Crystal & Symmetry & Case & Theory & Remark & Calculated band gap [eV] \\
\hline
monoclinic Pt$_2$S$_6$SeTeTi$_2$ & Cm & - & LDA & doubtful: the gap is so narrow that the bands may be crossed or inverted & 0.04 \\
HfZrS4 & P2/m & - & r²SCANh & - & 1.74 \\
trigonal BaMg$_5$P$_4$ & P$\bar{3}$m1 & - & DD-PBE0 & - & 1.53 \\
rhombohedral Ge$_3$Si$_{11}$ & R3m & - & r²SCAN+rVV10 & - & 0.69 \\
orthorhombic CoPdSi$_2$ & Pmc2$_1$ & on the lattice of IrPdSi2 & HISS & - & 0.00 \\
SrC2N2Se2 & C2/c & - & GW (G0W0 from r²SCAN) & - & 5.77 \\
cubic O$_8$SiSn$_6$ & F$\bar{4}$3m & - & HSE03 & - & 1.88 \\
AlSiP & P3m1 & - & r2SCAN & - & 1.28 \\
tetragonal Ga$_2$In$_3$P$_5$ & I$\bar{4}$m2 & - & r²SCANh & - & 1.76 \\
AuGeAs2 & C2/m & - & r²SCAN-L & - & 0.00 \\
orthorhombic Bi$_2$CdEu$_2$ & Cmc2$_1$ & - & HSE06 & doubtful: it relaxed to a cell whose proportions differ from the given one's by over 8% & 0.24 \\
tetragonal Cd$_4$SeTe$_3$ & P4/mmm & - & MS2 & - & 0.00 \\